Calculated properties

HSE06 on r2SCAN geometries predicts that an H atom (of a hydroxyl; nearest O at 0.972 and 2.37 Å; its O has In at 2.17 Å (which has 6 O), In at 2.20 Å (6 O)) at interstitial H (charge -1; as a hydroxyl; nearest metals In at 2.4 Å, In at 2.6 Å, In at 2.8 Å, In at 2.8 Å and In at 3.5 Å) in amorphous In-Ga-O with In:Ga = 3:1 (remark: such values missed their lab check, which had only other elements; a learned potential made the glass; it may ionize in a larger cell; metals trap two of the electrons, and in HSE06 such forms are almost never as stable as charge +1; includes a lasting rearrangement of the glass) has a quadrupole coupling C_Q of ²H of 0.282 MHz and a field-gradient asymmetry η of 0.06. r2SCAN meta-GGA gives an H atom (neighbours Zn at 1.74 Å (which has 4 O), Zn at 1.96 Å (5 O), In at 2.44 Å (5 O); nearest O at 2.65 and 2.75 Å) at interstitial H (charge -1; as H on metal; nearest metals Zn at 1.7 Å, Zn at 2.0 Å, In at 2.4 Å, In at 2.8 Å and Ga at 3.6 Å) in amorphous InGaZnO_x (In/Ga/Zn molar ratio 2/3/1) (remark: such values missed their lab check, which had only other elements; a learned potential made the glass; usually not the lowest form at this charge; includes a lasting rearrangement of the glass) a quadrupole coupling C_Q of ²H of 0.036 MHz and a field-gradient asymmetry η of 0.46.